Simulation summary

* K3Sc2InTe6 (space group C2/m): r²SCAN+rVV10 Bader partial charge averaged over K sites 0.78 e, Bader partial charge averaged over Sc sites 1.73 e, Bader partial charge averaged over In sites 1.00 e, Bader partial charge averaged over Te sites -1.13 e
* tetragonal GeMnNa₂S₄ (space group #82): r2SCAN mh* (ab plane) 5.8 m_0, hole effective mass along c 13 m_0
* rhombohedral Br₈K₃SnTl₃ (space group #166): r²SCAN+rVV10 conduction-band effective mass 0.67 m_0
* orthorhombic Ca₄PdSn₈ (space group #25): r2SCAN Ca 3d projected DOS at the Fermi level (states/eV per Ca atom) 0.41, Pd 4d projected DOS at the Fermi level (states/eV per Pd atom) 0.20, Sn 5s projected DOS at the Fermi level (states/eV per Sn atom) 0.061, Sn 5p projected DOS at the Fermi level (states/eV per Sn atom) 0.49
* orthorhombic BaMgN₃Ta (space group #63): r2SCAN energy spacing of the two uppermost valence bands 0.00 eV
* Co3Ga (space group Immm): r2SCAN bare Drude plasma energy 6.63 eV, minimum Drude plasma frequency over polarization directions 6.32 eV, lowest plasmon excitation energy 16.56 eV, localised surface plasmon Q factor (−ε1/ε2) for 633 nm light 0.45, αs (opaque sample) 34 %, luminous transmittance of a 10 nm thick film 32 %
* RbAlW2O8 (space group P-3m1): r2SCAN conduction-band effective mass 5.70 m_0
* (NH4)2SrFe(CN)6·2H2O (space group C2/c): r²SCAN with spin–orbit coupling spin splitting of the valence band 0.00 meV, spin-splitting parameter α of the valence band 0.00 eV Å, spin-splitting energy ΔE (CB) 0.00 meV, linear spin-splitting coefficient of the conduction band 0.00 eV Å
* monoclinic BrCl₂Rh (space group #12): r²SCAN with spin–orbit coupling spin splitting of the valence band 0.00 meV, spin-splitting parameter α of the valence band 0.00 eV Å, spin-splitting energy ΔE (CB) 0.00 meV, linear spin-splitting coefficient of the conduction band 0.00 eV Å
* monoclinic CeRb₂S₆Y₂ (space group #12): HSE06 calculated Eg 2.58 eV
* La2N (space group P-3m1): r²SCAN+rVV10 Drude plasma energy ħΩ_p 2.43 eV, √⟨v_F²⟩ 2.71 ×10⁵ m/s, interconnect figure of merit ρλ 23.9 ×10⁻¹⁶ Ω m², smallest principal plasma frequency 2.02 eV, largest principal plasma frequency 2.61 eV, electrical resistivity times electron mean free path (ρ·λ) for transport along the best axis 20.8 ×10⁻¹⁶ Ω m²
* monoclinic FeGaO₆Sb (space group #15): r²SCAN+U ⟨V_Bader⟩(Fe) 8.0 Å^3, ⟨V_Bader⟩(Ga) 6.9 Å^3, ⟨V_Bader⟩(Sb) 9.0 Å^3, ⟨V_Bader⟩(O) 12.1 Å^3
* cubic AlCs₂F₆Tl (space group #225): r²SCAN with spin–orbit coupling spin splitting of the valence band 0.00 meV, spin-splitting parameter α of the valence band 0.00 eV Å, spin-splitting energy ΔE (CB) 0.00 meV, linear spin-splitting coefficient of the conduction band 0.00 eV Å
* K3InC12O12F18 (space group P-3): HSE06 calculated Eg 6.87 eV
* hexagonal CoSc₆Se₂ (space group #189): r2SCAN (remark: metallic, and in good metals electrons carry most of the heat) B/G 1.74, compressional wave velocity 5.50 km/s, S-wave velocity VS 3.14 km/s, average sound velocity 3.48 km/s, ΘD 385 K, glass limit of κ_lat 0.90 W/mK
* tetragonal Au₂GaHf (space group #139): r2SCAN bare Drude plasma energy 5.80 eV, minimum Drude plasma frequency over polarization directions 5.29 eV, lowest plasmon excitation energy 13.55 eV, localised surface plasmon Q factor (−ε1/ε2) for 633 nm light 0.25, αs (opaque sample) 37 %, luminous transmittance of a 10 nm thick film 22 %